Simulation summary

| Compound | Symmetry | Case | Method | Remark | Result |
|---|---|---|---|---|---|
| α-quartz SiO2 | P3221 | Mg on Si's site next to Sn on Si's site, net spin 1 μB at charge +1 and 0 μB at charge 0 | HISS | it has rearranged away from the named sites; the same atoms are lower as another defect; such values missed their lab check | vertical photoluminescence energy for electron capture at charge +1 4.75 eV; vertical defect-to-conduction-band transition energy, initial charge 0 8.77 eV; vertical emission energy for radiative hole capture at charge state 0 0.20 eV; vertical optical ionization energy, hole to the valence band, initial charge state +1 4.22 eV |
| α-gallium(III) nitride | - | B_Ga-V_Ga, spin magnetic moments of 2 and 3 μB in charge states +1 and 0, respectively | r2SCAN | the same atoms are lower as another defect; may be a broken-symmetry spin state; the spin is unsure; such energies were too low in their lab check | vertical photoluminescence energy for electron capture at charge +1 1.94 eV; vertical optical ionization energy, hole to the valence band, initial charge state +1 0.43 eV |
| monoclinic hafnium dioxide | P2_1/c | Hg_Hf center, spin magnetic moments of 1 and 0 μB in charge states +1 and 0, respectively | HISS | the host also self-traps holes; such values missed their lab check | vertical emission energy for radiative hole capture at charge state 0 0.48 eV; vertical optical ionization energy, hole to the valence band, initial charge state +1 2.90 eV |
| β-silicon nitride | - | P_Si-H_i, spin magnetic moments of 1 and 0 μB in charge states +1 and 0, respectively | HSE06 | it has rearranged away from the named sites; one charge is never the lowest (negative U); such energies were too low in their lab check | vertical photoluminescence energy for electron capture at charge +1 3.14 eV; vertical defect-to-conduction-band transition energy, initial charge 0 5.63 eV; vertical emission energy for radiative hole capture at charge state 0 0.14 eV; vertical optical ionization energy, hole to the valence band, initial charge state +1 2.63 eV |
| diamond cubic Si | Fd-3m | vacancy of Si next to interstitial H, net spin 0 μB at charge +1 and 1 μB at charge 0 | r2SCAN | such energies were too low in their lab check | vertical photoluminescence energy for electron capture at charge +1 0.60 eV; vertical optical ionization energy, hole to the valence band, initial charge state +1 0.18 eV |
| 3C-silicon carbide | - | Ni_Si center, spin magnetic moments of 0 and 1 μB in charge states +2 and +1, respectively | HSE06 | such energies were too low in their lab check | vertical photoluminescence energy for electron capture at charge +2 1.89 eV; vertical optical ionization energy, hole to the valence band, initial charge state +2 0.34 eV |
| monoclinic zirconium oxide | - | V_O center, O site in a shell of 4 Zr, mean radius 2.21 Å, charge states +1 and 0 with net moments of 1 μB and 0 μB respectively, the +1 state being metastable | DD-r2SCAN | such values missed their lab check | vertical photoluminescence energy for electron capture at charge +1 1.01 eV; vertical defect-to-conduction-band transition energy, initial charge 0 2.82 eV |
| β-gallium oxide | C2/m, No. 12 | Tc atom occupying a Ga lattice site, Ga site, CN = 6 (O), d_avg = 2.00 Å, M = 3 μB (q = +1), 2 μB (q = 0) | DD-r2SCAN | the host also self-traps holes; such values missed their lab check | vertical emission energy for radiative hole capture at charge state 0 3.38 eV; vertical optical ionization energy, hole to the valence band, initial charge state +1 5.18 eV |